First-principles data

| Formula | Space group | Functional | Remark | Mean electron effective mass [m_e] |
|---|---|---|---|---|
| C7H6IN3O4S2 | P1 | rVV10 | doubtful | 4.37 |